First-principles data

band alignment in G0W0 (on r2SCAN's bands) run on PbGaF7(110) [P21/c] finished: G0W0 ionization potential = 13.37 eV, E_vac − E_CBM (G0W0, most stable face) = 8.57 eV
G0W0 from r2SCAN, with the vacuum from r2SCAN run on Bi2Mg4O9(0001) [P-3c1] finished: G0W0 ionization potential = 7.21 eV, electron affinity from one-shot GW = 3.88 eV